{"formula": "FeTi2O6", "sg": "No. 136", "xc": "r2SCAN+U", "volume [Å³/atom]": 10.4}
{"formula": "TlGaO3", "sg": "No. 148", "xc": "r2SCAN", "net magnetic moment [μB/atom]": 0.00}
{"formula": "SiB5C(001) slab", "sg": "No. 8", "xc": "r2SCAN", "remark": "may be polar", "surface energy [J/m2]": 2.83}
{"formula": "InNbWN4", "sg": "No. 9", "xc": "r2SCAN", "net magnetic moment [μB/atom]": 0.00}
{"formula": "Ni3Ga2Ge", "sg": "No. 62", "xc": "r2SCAN", "formation energy [eV/atom]": -0.34}
{"formula": "ScTi4Mn2", "sg": "I4/mmm", "xc": "r2SCAN", "largest atomic moment [μB]": 3.40, "magnetisation [T]": 0.00, "size of the spin polarisation at Fermi level [%]": 0.00, "lead of parallel spins over the best other order [meV per magnetic atom]": -35}
{"formula": "LiFeSe2", "sg": "P1", "xc": "r2SCAN+rVV10", "net magnetic moment [μB/atom]": 0.00}
{"formula": "Cu3ZrO4", "sg": "C2/c", "xc": "r2SCAN", "formation energy [eV/atom]": -1.67}
{"formula": "In2F3", "sg": "No. 12", "xc": "r2SCAN+rVV10", "density [g/cm³]": 5.44, "energy above competing phases [meV/atom]": 9, "cohesive energy [eV/atom]": 3.85}
{"formula": "Mg2HfO4", "sg": "No. 74", "case": "ISPIN = 1", "xc": "r2SCAN", "formation energy [eV/atom]": -3.26}
{"formula": "Sc3Ge2", "sg": "No. 140", "xc": "r2SCAN", "density [g/cm³]": 4.64, "energy above competing phases [meV/atom]": 52, "cohesive energy [eV/atom]": 4.84, "states at Fermi level [per eV per atom]": 0.47}
{"formula": "Ti3AuSb5", "sg": "P4/mbm", "xc": "r2SCAN+rVV10", "remark": "the magnetic order is undecided", "net magnetic moment [μB/atom]": 0.00}